DFT results

amorphous HfO2 with 6.7 OH per nm², surface O atom (bonded to 2 Hf, and to Zr of the adsorbate; 1.4 Å below the adsorbate-free surface's top heavy atom) beside the adsorbed product of the step O-H* + Zr(NMe2)4 → O-Zr(NMe2)3* + HNMe2, coverage 0.84 per nm²
functional: r²SCAN on r²SCAN+rVV10 geometries
remark: one small patch, and a learned potential made the glass; the product may have lower forms
ground-state Bader charge of O: -1.31 e
final-state Bader charge of O, including the core-hole charge: -0.80 e

cubic Y₂O₃ in #206, Ca–F complex (Ca_Y–F_O), charge 0, on the Y site with 6 O at 2.28 Å, atom: O with 3 Y at 2.22 to 2.30 Å and 1 Ca at 2.35 Å, 2.3 Å from the defect
functional: DFT (r2SCAN)
ground-state Bader charge of O: -1.46 e
shift in the QTAIM atomic charge of O from its value in the defect-free crystal: 0.01 e